First-principles data

compound, space group, theory, e-ph resistivity at room temperature (I ∥ ab) [micro-ohm cm], phonon resistivity ρph parallel to c at room temperature [micro-ohm cm], electron-phonon mass enhancement parameter λ, electron mean free path at room temperature [nm]
SrPd2GeP, No. 107, r2SCAN meta-GGA, 39.52, 17.29, 0.505, 5.540
ordered Mg0.5Zn0.5Pt, No. 123, r2SCAN meta-GGA, 4.725, 3.024, 0.154, 33.07